crystal; symmetry; system; method; remark; result; experiment
nitrogen-substituted ZrO2 in the antipolar orthorhombic Pbca structure (6.25% of anion sites substituted, compensating vacancies on 3.12% of oxygen sites); -; stress-free, Zr32O58N4 cell; LDA; not checked against measurements; "shortest edge of the pseudocubic cell 5.014 Å; middle edge of the pseudocubic cell 5.057 Å; longest edge of the pseudocubic cell 5.180 Å"; -
clean (110) surface of NiAl; -; intact adsorbed SiI4, coverage 1.08 per nm²; r2SCAN on r2SCAN+rVV10 geometries; at best metastable, as a reacted form is lower; work function with the adsorbate 4.37 eV; -
polar orthorhombic (Pca21) Hf0.5Zr0.5O2 with Zn on 3.12% of the cation sites and compensating vacancies on 1.56% of the O sites; -; stress-free, one quasi-random Zr16Hf15ZnO63 cell, uniform polarization reversal with oxygen crossing the cation planes, through Pbcm; r2SCAN+rVV10; "this method missed its lab check; real films switch at far lower fields"; "intrinsic coercive field from the path's steepest slope (forward) 15.3 MV/cm; intrinsic coercive field from the path's steepest slope (backward) 15.3 MV/cm"; -
single gas-phase pair of neutral F and Sc atoms; -; lowest electronic state found, relative to the separate atoms; scalar-relativistic ωB97M-V; not checked against measurements; interaction energy (1.5 Å apart) -4.256 eV; -
ZnTe; -; point defect As(Zn); G0W0 from r2SCAN + r2SCAN+rVV10 relaxation energies; "spin-orbit coupling matters here, and is left out; a charge may not be stable; not converged with the cell's size; not checked against measurements"; "transition level above valence band (+1/0) 1.45 eV; transition level above valence band (0/-1) 1.56 eV; transition level above valence band (-1/-3) 2.44 eV"; ZnTe (F-43m): defect level above the valence band = 79 meV (for As, acceptor)
amorphous mixed oxide of indium, gallium and zinc in the atomic proportions 3:1:1; -; O atom (bonded to 2 In and 1 Ga at 1.88 to 2.15 Å) (the higher in coupling of 2 such), defect-free, quenched sample 4; r2SCAN with semicore states; "such values missed their lab check; a learned potential made the glass"; quadrupole coupling C_Q of ¹⁷O 3.30 MHz; -
gas-phase reaction Mg(dmap)2 → Mg(dmap) + dmap; -; dmap: 1-dimethylamino-2-propoxo; a collision-limit estimate on r2SCAN-D4//PBE0-D3(BJ); not checked against measurements; "log10 of an upper bound on the high-pressure rate constant in s⁻¹ (200 °C) -27.7; log10 of an upper bound on the high-pressure rate constant in s⁻¹ (300 °C) -19.1; log10 of an upper bound on the high-pressure rate constant in s⁻¹ (400 °C) -13.0"; -
zincblende SiC; -; point defect P(i), in the growth that favours it most, with chemical potentials relative to the elements of 0 eV for P; r2SCAN with HSE06 band edges; "a lower state may be missing; not converged with the cell's size; an unsure finite-size correction; not checked against measurements"; formation energy with Fermi level at valence band top (charge +4) 4.42 eV; -
perovskite LaLuO3; -; (001) film at -3% biaxial strain, space group P21/m, pseudocubic axes a ≤ b; PBEsol; not checked against measurements; "lattice constant a 4.014 Å; lattice constant b 4.014 Å; lattice constant c 4.254 Å; volume per formula unit 68.50 Å³; mean bond angle at the anions that join octahedra 142.1 degrees; largest deviation of a cell angle from 90° 1.7 degrees"; -
the reaction RuO(cymene)* → Ru(cymene)* + O* on Ru(0001); -; cymene: p-cymene; rev-vdW-DF2; this method puts whole depositions too far uphill; reaction energy (each species adsorbed separately) -0.55 eV; -
amorphous mixed oxide of indium, gallium and zinc in the atomic proportions 4:2:3; -; "O atom (bonded to 2 In and 2 Zn; 3.04 Å from the defect) at interstitial H (charge +1; as a hydroxyl; nearest metals In at 2.6 Å, In at 2.7 Å, Zn at 2.9 Å, In at 3.2 Å and In at 3.3 Å)"; HSE06 on r2SCAN geometries; "such values missed their lab check; a learned potential made the glass; the sign means little, as η is near 1"; quadrupole coupling C_Q of ¹⁷O 1.55 MHz; -
the reaction CH3N(CH2)NH2* → CH3N(CH)NH2* + H* on Co(0001); -; -; harmonic transition-state theory on RPBE//rev-vdW-DF2; -; "log10 of the forward rate constant in s⁻¹ (200 °C) 8.1; log10 of the forward rate constant in s⁻¹ (300 °C) 9.0; log10 of the forward rate constant in s⁻¹ (400 °C) 9.7; log10 of the backward rate constant in s⁻¹ (300 °C, per site at unit coverages) 7.8"; -
β-Si3N4(0001) with 6.0 × 10^14 cm⁻² NH2 and 6.0 × 10^14 cm⁻² NH; -; etch step (*N)2(*NH)Si(NH2) + HF(g) + NH3(g) → (*N)2SiF(NH2)···*NH2 + NH3(g) (HF adding across the Si-N back bond (to *NH), with NH3 as the proton's relay), 1.50 nm² cell; r2SCAN+rVV10; "this method missed its lab check on barriers; a lower path may exist"; "activation barrier (from the adsorbed state) 1.47 eV; transition-state energy (relative to the separated reactants) 0.22 eV; reverse barrier (from an intermediate) 0.84 eV; overall barrier (largest rise from any state to a later one, desorption included) 1.47 eV"; -
NaCl-type Ga0.75Sc0.25N with Y substituting 4.17% of the cations; -; stress-free, one quasi-random Ga34Sc12Y2N48 cell; r2SCAN+rVV10; -; "mean Bader charge of Ga 1.70 e; mean Bader charge of Sc 1.92 e; mean Bader charge of Y 2.01 e; mean Bader charge of N -1.77 e"; -
CuAl; C2/m; point defect W(Al), the 4i Al site whose nearest neighbor is Cu at 2.50 Å, cell with β = 125°; r2SCAN; -; "relaxation volume (240-site supercell) 2.4 Å³; distance from the defect atom to the nearest Cu atom 2.54 Å; displacement of the W defect atom from the center of its site 0.08 Å; Bader charge of the W defect atom -0.14 e"; -
t-phase Hf0.25Zr0.75O2 (P42/nmc) with 6.25% Sc (cation-site basis) and 1.56% compensating O vacancies (O-site basis); -; stress-free, one quasi-random Zr23Hf7Sc2O63 cell; LDA; the same calculation in r2SCAN+rVV10 missed its lab check; "mean static permittivity (at fixed strain) 38.5; lowest principal static permittivity (at fixed strain) 21.1; middle principal static permittivity (at fixed strain) 46.7; highest principal static permittivity (at fixed strain) 47.8"; -
aqueous conversion of [Zn(C6H5O)(H2O)5]⁺ (octahedral, singlet, ligand bound by 1 phenolic O) to [Zn(C6H5O)(H2O)3]⁺ (tetrahedral, singlet, ligand bound by 1 phenolic O); -; "balanced by liquid water; ligand, in any protonation state: phenolate"; LC-ωPBE-D3(BJ)/SMD//B3LYP-D4 with no outer waters; not checked against measurements; standard Gibbs energy change at 25 °C -0.3 kJ/mol; -
Si; -; point defect Ir(Si), charge 0, spin 1/2, about C3v symmetry, nucleus: Si with 4 Si at 2.35 to 2.36 Å, 3.95 Å from the atom with the most spin, mean of 3 alike; DD-PBE0 on HSE06 geometries; the isotropic part lacks core polarization; "isotropic ²⁹Si hyperfine coupling a -38.7 MHz; axial ²⁹Si hyperfine coupling b (A∥ = a + 2b) -5.21 MHz"; -
H-covered In0.5Ga0.5P(001)-2×2; -; "band of the rock of PH2 bonded to P (one mode per cell) at the reacting site after the step PH3(g) + H* → PH2* + H2(g) (at a surface P atom; with one H on each dimer), 1.3 nm² cell"; PBEsol; "not checked against measurements; the product may have lower forms"; infrared intensity (per cell, field normal to the surface) 0.1 km/mol; -
OH-terminated amorphous InGaZnO4 (6.9 OH nm⁻²); -; "C atom (in a molecule with no bond to the surface; bonded to 3 H and Si; one of 3 alike) of intact adsorbed SiMe3(NMe2), coverage 0.86 per nm²"; PBEsol ΔSCF on r2SCAN+rVV10 geometries; "not checked against measurements; one small patch, and a learned potential made the glass; the surface is metastable, as it has a lower form"; core-level C 1s binding-energy shift (relative to C bonded to 3 H and Si in gaseous SiMe3(NMe2)) -1.23 eV; -
gas-phase CI3 fragmenting into CI2 and atomic iodine; -; -; PBE0-D3(BJ)//ωB97X-D3(BJ); not checked against measurements; bond dissociation energy at 0 K 2.09 eV; -
silanol-terminated SiO2 (α-cristobalite, (101) face) with 4.9 single ≡Si–OH sites per nm²; -; "C atom (in C4H9AlO; bonded to 3 H and C; one of 2 alike) of the adsorbed product of the step O-AlMe(OiPr)* + H → O-AlMe(OCMe2)* + H2 (earlier: AlMe2(OiPr) monomer binds at O-H and loses Me as CH4), coverage 0.61 per nm²"; r2SCAN ΔSCF on r2SCAN+rVV10 geometries; "not checked against measurements; the product may have lower forms"; "core-level C 1s binding-energy shift (relative to C bonded to 3 H and C in gaseous AlMe2(OiPr)) -0.33 eV; initial-state part of the C 1s shift (relative to C bonded to 3 H and C in gaseous AlMe2(OiPr)) 0.34 eV; final-state (screening) part of the C 1s shift (relative to C bonded to 3 H and C in gaseous AlMe2(OiPr)) -0.67 eV"; -
dissociation of adsorbed SiF2N(CH3)2 into SiFN(CH3)2* and F* on Si-terminated TaSi2(10-12); -; -; harmonic transition-state theory on r2SCAN+rVV10//rev-vdW-DF2; the same calculation in rev-vdW-DF2 missed its lab check on barriers; "log10 of the forward rate constant in s⁻¹ (200 °C) -0.6; log10 of the forward rate constant in s⁻¹ (300 °C) 1.8; log10 of the forward rate constant in s⁻¹ (400 °C) 3.4; log10 of the backward rate constant in s⁻¹ (300 °C, per site at unit coverages) 7.5"; -
elementary step MoNI2* + H* → MoNI* + HI* on β-Mo2N(001) with mixed Mo/N termination; -; -; optB88-vdW//rev-vdW-DF2; "the same calculation in rev-vdW-DF2 missed its lab check; only an estimate, as no saddle converged"; activation barrier from the separately adsorbed reactants 1.91 eV; -